DFT results

Formula; System; Theory; Remark; Activation barrier from the separately adsorbed reactants [eV]
reaction Ru(dmbd)* + O* → Ru* + CH3C(CH2)C(CH2)(CH3)O* on Ru(10-11); dmbd: 2,3-dimethylbutadiene; rev-vdW-DF2; "this method missed its lab check; the saddle is only one stage's, and another may be higher; DFT didn't follow the whole path"; 2.62
reaction CH3NC* + O* → CH2NC* + OH* on the Mo(111) surface; -; rev-vdW-DF2; this method missed its lab check; 1.28
reaction RhCl(PF3)2* + Zn* → Rh(PF3)2* + ZnCl* on the Rh(111) surface; -; optB88-vdW//rev-vdW-DF2; "the same calculation in rev-vdW-DF2 missed its lab check; the saddle is only one stage's, and another may be higher; DFT didn't follow the whole path; the top lies below the separated reactants or products"; 0.03
reaction Al(N(CH3)2)3* + TiCpCl3* → Al(N(CH3)2)3Cl* + TiCpCl2* on Al-terminated Al3Ti(110); -; rev-vdW-DF2; this method missed its lab check; 0.92
the reaction CH2CHCH2O* + O* → CHCHCH2O* + OH* on Co(0001); -; r2SCAN+rVV10//rev-vdW-DF2; the same calculation in rev-vdW-DF2 missed its lab check; 1.11
reaction Ni(EtCp)2* + O* → Ni(cyclo[C(CHCH3)CHCHCHCH])(EtCp)* + OH* on Ni(111); -; rev-vdW-DF2; "this method missed its lab check; the barrier may be too low, as DFT didn't follow the whole path"; 0.92
the reaction Ir(MeCp)(cod)* + O* → Ir(cod)* + cyclo[C(CH3)(O)CHCHCHCH]* on Ir(211) precovered with 7.7 O per nm²; 1.82 nm² cell, cod: 1,5-cyclooctadiene; r2SCAN+rVV10//rev-vdW-DF2; "the same calculation in rev-vdW-DF2 missed its lab check on clean surfaces' barriers; an adsorbed state may be short-lived; the path may rise further; the barrier may be too low, as DFT didn't follow the whole path; only an estimate, as no saddle converged"; 1.90
reaction CH3NC(CH3)NCH2O* + O* → CH3NC(CH3)NCHO* + OH* on the Cu(111) surface; -; rev-vdW-DF2; this method missed its lab check; 0.82